DFT results

| compound | space group | system | method | result |
|---|---|---|---|---|
| KCN (potassium cyanide) | R3m | at p = 5 GPa | RS-DDH | computed E$_g$^dir 9.268 eV |
| MgGaF5 | C2/c | -3.6% biaxial strain in the (100) plane | TM | computed E$_g$^dir 5.721 eV |
| thortveitite-type scandium digermanate | - | - | r²SCAN50 | computed E$_g$^dir 9.855 eV; median optical excitation energy 14.62 eV |
| B$_6$Sb | R$\bar{3}$m | lattice parameters set to B$_6$As values | DFT-r2SCAN | computed E$_g$^dir 3.044 eV |